{"compound": "polar Pca2₁ ZrO2 containing Co on 9.38% of cation sites together with compensating O-site vacancies on 4.69% of O sites", "system": "relaxed lattice parameters and positions (zero stress), one Zr29Co3O61 SQS, no configurational averaging", "method": "r2SCAN+rVV10", "remark": "not checked against measurements", "bulk modulus (Voigt–Reuss–Hill average) [GPa]": 200, "Hill shear modulus, GH [GPa]": 83}
{"compound": "Nb/N co-substituted polar orthorhombic Hf0.5Zr0.5O2, Nb at 12.5% of the cation sublattice and N at 6.25% of the anion sublattice", "system": "relaxed lattice parameters and positions (zero stress), one Hf14Zr14Nb4O60N4 SQS, no configurational averaging", "method": "r2SCAN+rVV10", "remark": "not checked against measurements", "bulk modulus (Voigt–Reuss–Hill average) [GPa]": 219, "Hill shear modulus, GH [GPa]": 114}
{"compound": "tellurium-doped Hf0.5Zr0.5O2 in the polar Pca2_1 phase, Te on 12.5% of cation sites", "system": "relaxed lattice parameters and positions (zero stress), one Hf14Zr14Te4O64 SQS, no configurational averaging", "method": "hybrid DFT (HSE06)", "remark": "not checked against measurements", "bulk modulus (Voigt–Reuss–Hill average) [GPa]": 192, "Hill shear modulus, GH [GPa]": 99}
{"compound": "polar Pca2₁ ZrO2 containing Yb on 6.25% of cation sites together with compensating O-site vacancies on 1.56% of O sites", "system": "relaxed lattice parameters and positions (zero stress), one Zr30Yb2O63 SQS, no configurational averaging", "method": "DFT-PBEsol", "remark": "not checked against measurements", "bulk modulus (Voigt–Reuss–Hill average) [GPa]": 205, "Hill shear modulus, GH [GPa]": 95}
{"compound": "Ge-doped Pca21 ZrO2, 12.5% of cation sites, with (100)-layered dopants occupying adjacent cation planes in sequence", "system": "variable-cell relaxation to zero stress, Zr28Ge4O64 supercell", "method": "DFT (LDA)", "remark": "not checked against measurements", "bulk modulus (Voigt–Reuss–Hill average) [GPa]": 210, "Hill shear modulus, GH [GPa]": 98}
{"compound": "ZrO2 (polar orthorhombic, Pca2_1) co-doped with Al on 6.25% and Sc on 6.25% of cation sites, with charge-compensating vacancies on 3.12% of the O sublattice", "system": "relaxed lattice parameters and positions (zero stress), one Zr28Al2Sc2O62 SQS, no configurational averaging", "method": "hybrid DFT (HSE06)", "remark": "not checked against measurements; the polar phase is strongly distorted; a more distorted form of the stress-free polar phase is lower", "bulk modulus (Voigt–Reuss–Hill average) [GPa]": 179, "Hill shear modulus, GH [GPa]": 79}
{"compound": "monoclinic (P21/c) HfO2 with Eu on 12.5% of the cation sites and compensating vacancies on 3.12% of the O sites", "system": "stress-free, one quasi-random Hf28Eu4O62 cell", "method": "r2SCAN+rVV10", "remark": "not checked against measurements", "bulk modulus (Voigt–Reuss–Hill average) [GPa]": 188, "Hill shear modulus, GH [GPa]": 91}
{"compound": "polar o-ZrO2 co-doped on the cation sublattice with Ga (12.5%) and Ta (12.5%)", "system": "relaxed lattice parameters and positions (zero stress), one Zr24Ga4Ta4O64 SQS, no configurational averaging", "method": "DFT (LDA)", "remark": "not checked against measurements", "bulk modulus (Voigt–Reuss–Hill average) [GPa]": 192, "Hill shear modulus, GH [GPa]": 93}